Simulation summary

With r2SCAN, we obtain for orthorhombic intermetallic Mg6Rh5Cu [Immm] a stiffness matrix element C11 of 206 GPa, a stiffness matrix element C12 of 94.3 GPa, a stiffness matrix element C13 of 59.2 GPa, a stiffness matrix element C22 of 166 GPa, a stiffness matrix element C23 of 92.1 GPa and a stiffness matrix element C33 of 207 GPa.